At the HSE06 level, CsAu2As in Cmcm shows a volume of 35 Å³/atom. According to rigid-ion Morse (force field), Mg2ZnO3 in P4/nmm has a volume of 9 Å³/atom. According to PET-OMat-S (machine-learned potential), CrIr4Rh2Pd in P-4m2 has a volume of 14 Å³/atom. At the PBEsol level, Ag5Se in P-62m shows a volume of 17 Å³/atom.